When neutral H(i) in hexagonal Mn6Ga5 (P63/mmc) (calculated in a cell of 44 atoms) is calculated with r2SCAN+rVV10, the density of states within about 0.4 eV of the Fermi energy is 0.570 states/eV per atom, the spin polarisation near the Fermi level is -42.56 %, the cell spin magnetic moment is 81.64 Bohr magnetons and the maximum local spin moment is 3.649 Bohr magnetons. We ran LDA on alpha-BaZrP2O8 (C2/m) and found that its calculated widest band gap in the vicinity of the Fermi level is 4.156 eV and its calculated energy gap between occupied and unoccupied states is 4.156 eV. When a (001)-oriented surface of monoclinic niobium(IV) oxide (NbO2) (P21/c) (slab thickness = 7.6 Å) is calculated with vdW-DF-cx (remark: doubtful: it includes the strain energy of another functional's geometry), the E_surf is 1.5 J/m2. When Er(Si) in quartz (silicon(IV) oxide) (P3221) (1 of 9 replaced) is calculated with PBEsol, the substitution energy is 2.0 eV. When monoclinic Rb2OsF2Br4 (C2/m) is calculated with r2SCAN+D3(BJ)-ATM, the calculated widest band gap in the vicinity of the Fermi level is 1.026 eV and the calculated energy gap between occupied and unoccupied states is 1.026 eV. We ran r2SCAN on neutral V(Co) (6-fold site) in tetragonal Co5NiS8 (I-4m2) (calculated in a cell of 28 atoms) and found that its density of states within about 0.4 eV of the Fermi energy is 0.573 states/eV per atom. When a (100)-oriented tetragonal SrIr2Ge2 surface (I4/mmm) (slab thickness = 6.3 Å) is calculated with HISS (remark: doubtful), the density of states within about 0.2 eV of the Fermi energy is 0.384 states/eV per atom. When Zn(Cu) in trigonal Sc3Cu3SiGe2 (P31m) (1 of 9 replaced) is calculated with r2SCAN, the substitution energy is 0.2 eV. We ran HSE06 on Ge(P) in tetragonal MgHgSn2P4 (I-4) (1 of 16 replaced) and found that its substitution energy is 1.5 eV. We ran rVV10 on S(Se) (site 2 of 4) in monoclinic BiSb3Se4Te2 (Cm) (1 of 12 replaced) and found that its substitution energy is -0.1 eV. When a (0001)-oriented trigonal Pu2TaRh9 surface (P-3m1) (slab thickness = 20.4 Å) is calculated with HSE06, the calculated energy gap is 0.0 eV. We ran r2SCAN on neutral V(Cs) in rhombohedral caesium hexachloroantimonate (CsSbCl6) (R-3) (calculated in a cell of 32 atoms) and found that its average outward displacement of the defect's nearest neighbors is -0.017 Å and its largest atomic shift in the host crystal is 0.074 Å.